Simulation summary

Q: What does PBEsol on r²SCAN+rVV10 geometries give for Ge-doped SrHfO₃ perovskite (1 Ge replacing Hf per 8 f.u.) (stress-free R-3 crystal, a ≤ b ≤ c along the pseudocubic cell edges) (remark: not checked against measurements; functionals give different space groups)?
A: The mean Born effective charge of Sr along a is 2.53 e, the mean Born effective charge of Sr along b is 2.53 e, the mean Born effective charge of Sr along c is 2.53 e, the mean Born effective charge of Hf along a is 5.68 e, the mean Born effective charge of Hf along b is 5.68 e and the mean Born effective charge of Hf along c is 5.68 e.